Within DFT (PBE), C substituting for N (next to 1 P) in TiPN3 (Amm2) (1 in 18) is found to have an a-axis lattice constant of 2.842 Å, a lattice parameter b of 5.352 Å, a unit-cell edge length c of 8.645 Å, a mean shortest interatomic distance from the doping site of 1.709 Å and a volumetric strain based on volume per atom of 1.120 %.
ordered Ta0.5Nb0.5C (P3, No. 143) was studied in DFT (r2SCAN), where its a-axis lattice constant equals 5.306 Å and its unit-cell edge length c equals 6.001 Å.
O substituting for N (O(N)) (next to 4 Al) in Al2Ga3InN6 (P3m1, No. 156) (substitution level 1/18) was studied in DFT (PBE), where its a-axis lattice constant equals 3.251 Å, its unit-cell edge length c equals 15.95 Å, its mean distance between the dopant and its 4 nearest neighbours equals 2.023 Å and its volumetric strain based on volume per atom equals 0.904 %.
ordered In0.8Ga0.2Sb (R3m, No. 160) was studied in DFT (r2SCAN), where its a-axis lattice constant equals 4.580 Å and its unit-cell edge length c equals 56.10 Å.
Within DFT (PBEsol), Al6N5P (P3m1, No. 156) is found to have an a-axis lattice constant of 3.203 Å and a unit-cell edge length c of 15.86 Å.
Within DFT (PBEsol), In substituting for Pd (next to 4 Li, 1 Mg, 3 Mn and 6 Pd) in Li2MgMnPd4 (R-3m) (6.25% In) is found to have an a-axis lattice constant of 4.303 Å, a unit-cell edge length c of 21.15 Å, a mean distance between the dopant and its 14 nearest neighbours of 2.843 Å and a volumetric strain based on volume per atom of 1.841 %.
Al2GaIn3Sb6 (Cm, No. 8) was studied in DFT (PBEsol), where its a-axis lattice constant equals 14.86 Å, its lattice parameter b equals 4.484 Å and its unit-cell edge length c equals 12.65 Å.
Within DFT (r2SCAN), MgCaF4 (I41md, No. 109) is found to have an a-axis lattice constant of 6.924 Å and a unit-cell edge length c of 6.634 Å.
NaKCl2 (R-3m) was studied in DFT (PBE), where its a-axis lattice constant equals 4.253 Å and its unit-cell edge length c equals 21.08 Å.
Within DFT (r2SCAN), BiYO4 (I41/amd, No. 141) is found to have an a-axis lattice constant of 7.312 Å and a unit-cell edge length c of 6.996 Å.
Within DFT (PBE), K substituting for Ba (K(Ba)) in ordered BaHf0.5Zr0.5O3 (Fm-3m, No. 225) (substitution level 1/8) is found to have an a-axis lattice constant of 8.432 Å, a mean distance between the dopant and its 12 nearest neighbours of 3.029 Å and a volumetric strain based on volume per atom of -0.173 %.
Ga substituting for Si (Ga(Si)) (site 5 of 5) in ordered Si0.5Sn0.5 (R3m, No. 160) (20% Ga doping) was studied in DFT (PBE), where its a-axis lattice constant equals 4.214 Å, its unit-cell edge length c equals 54.59 Å, its mean distance between the dopant and its 4 nearest neighbours equals 2.638 Å and its volumetric strain based on volume per atom equals 0.836 %.
Within DFT (PBE), TiGeO4 (Cmmm, No. 65) is found to have an a-axis lattice constant of 6.478 Å, a lattice parameter b of 6.505 Å, a unit-cell edge length c of 2.920 Å, a calculated density of 4.979 g/cm³, a mean nearest-neighbor separation of 1.930 Å and a mean nearest-neighbour (NN) distance of titanium for a coordination number of 6 of 1.968 Å.
Within DFT (PBEsol), SnGeSi (P-3m1, No. 164) is found to have an a-axis lattice constant of 4.151 Å and a unit-cell edge length c of 10.22 Å.
Cl substituting for Se (Cl(Se)) (next to 3 In) in ordered In0.75Ga0.25Se0.5S0.5 (R3m, No. 160) (substitution level 1/8) was studied in PBE+D3(BJ), where its a-axis lattice constant equals 3.879 Å, its unit-cell edge length c equals 48.77 Å, its mean distance between the dopant and its 3 nearest neighbours equals 2.734 Å and its volumetric strain based on volume per atom equals 0.045 %.
B substituting for C (B(C)) in Si3C (P-4m2, No. 115) (substitution level 1/8) was studied in DFT (r2SCAN), where its a-axis lattice constant equals 3.417 Å, its unit-cell edge length c equals 5.071 Å, its mean distance between the dopant and its 4 nearest neighbours equals 2.054 Å and its volumetric strain based on volume per atom equals 0.838 %.